1. uncovered (110) face of molybdenum, C atom (bonded to 3 H and Ga, and to Mo of the surface; one of 3 alike) of intact adsorbed GaMe3, adsorption density 0.89 nm⁻²: r2SCAN+rVV10 (remark: at best metastable, as a reacted form is lower) shortest C–H bond length 1.09 Å, longest C–H bond 1.12 Å, d(C–Ga) 2.01 Å, carbon–molybdenum bond distance to the surface 2.69 Å, height relative to the topmost heavy atom of the surface before adsorption 2.8 Å
2. uncovered (110) face of tungsten, C atom (bonded to 3 H and C) of intact adsorbed HexSH, adsorption density 0.88 nm⁻²: r2SCAN+rVV10 (remark: at best metastable, as a reacted form is lower) shortest C–H bond length 1.09 Å, longest C–H bond 1.10 Å, d(C–C) 1.52 Å, height relative to the topmost heavy atom of the surface before adsorption 3.7 Å
3. uncovered (0001) face of ruthenium, C atom (bonded to 3 H and C) of intact adsorbed RuCpEt(CO)2, adsorption density 0.99 nm⁻²: r2SCAN+rVV10 (remark: at best metastable, as a reacted form is lower) shortest C–H bond length 1.09 Å, longest C–H bond 1.10 Å, d(C–C) 1.51 Å, height relative to the topmost heavy atom of the surface before adsorption 4.5 Å
4. amorphous SiO2 with 4.1 OH per nm², C atom (in a molecule with no bond to the surface; bonded to 3 H and N; one of 6 alike) of intact adsorbed ZrCp(NMe2)3, coverage 0.69 per nm²: r2SCAN+rVV10 (remark: one small patch, and a learned potential made the glass; the surface is metastable, as it has a lower form; at best metastable, as a reacted form is lower) shortest C–H bond length 1.09 Å, longest C–H bond 1.10 Å, d(C–N) 1.44 Å, height relative to the topmost heavy atom of the surface before adsorption 4.2 Å
5. bare monoclinic ZrO2(-111), C atom (in C6H18N3Zr; bonded to 3 H and N; C-N 1.47 Å; one of 5 alike) of reacted Zr(NMe2)4 (split into C6H18N3Zr (on O and Zr) and C2H6N (on Zr)), coverage 0.75 per nm²: r2SCAN+rVV10 (remark: other products may be lower) shortest C–H bond length 1.09 Å, longest C–H bond 1.10 Å, height relative to the topmost heavy atom of the surface before adsorption 2.2 Å
6. O-terminated TiN(111) (1 ML of O on the sites of the next N layer, with H on one third of the O atoms), C atom (in C2H7N, which has no bond to the surface; bonded to 3 H and N; one of 2 alike) of reacted Sn(NMe2)4 (split into C6H20N3Sn (with H2 from the slab, with no bond to the surface) and C2H7N (with H from the slab, with no bond to the surface)), adsorption density 1.08 nm⁻²: r2SCAN+rVV10 (remark: an idealized termination; other products may be lower) shortest C–H bond length 1.09 Å, longest C–H bond 1.10 Å, d(C–N) 1.46 Å, height relative to the topmost heavy atom of the surface before adsorption 2.8 Å
7. gaseous 2-dimethylaminoethanol (Hdmae), C atom (bonded to 2 H, N and C), isolated, in vacuum: r2SCAN+rVV10 shortest C–H bond length 1.09 Å, longest C–H bond 1.11 Å, d(C–N) 1.46 Å, d(C–C) 1.52 Å
8. Al2O3 (amorphous, 7.2 surface OH per nm²), C atom (bonded to 3 H and C) of intact adsorbed MeCHO, adsorption density 0.90 nm⁻²: r2SCAN+rVV10 (remark: one small patch, and a learned potential made the glass; the surface is metastable, as it has a lower form; at best metastable, as a reacted form is lower) shortest C–H bond length 1.09 Å, longest C–H bond 1.10 Å, d(C–C) 1.47 Å, height relative to the topmost heavy atom of the surface before adsorption 2.1 Å